First-principles data

OFR2 predicts that YInOS$_2$ in P4/nmm, tetragonal has a V/N of 18.9 A^3/atom.
EAM (force field) gives Co4Ni3Cu in P2/m (+2% uniaxial strain along [010]) a V/N of 11.2 A^3/atom.